| crystal | symmetry | system | method | result |
|---|---|---|---|---|
| NaCd$_4$As$_3$ (11$\bar{2}$0) surface | R$\bar{3}$m, rhombohedral | 11.1 Å thick | PET-OMAD-S (machine-learned potential) | E$_{surf}$ 0.50 J/m2 |
| MnRh$_5$In$_4$ (110) surface | P4/mmm, tetragonal | 6.7 Å thick | optB88-vdW | N(E) within ~0.2 eV of E$_F$ 0.708 states/eV per atom; spin polarization near the Fermi level 15.07 %; maximum spin magnetic moment on a single atom 3.945 Bohr magnetons |
| Au$_3$Ge$_2$ (010) surface | P$\bar{1}$, triclinic | 10.5 Å thick | PBEsol | average nearest-neighbor distance ⟨d$_{NN}$⟩ 2.563 Å; slab thickness between the outermost nuclei 8.709 Å; closest atom–atom distance 2.515 Å |
| LaTa2Ru3 | P4/mmm | - | rev-vdW-DF2 | N(E) within ~0.4 eV of E$_F$ 0.608 states/eV per atom |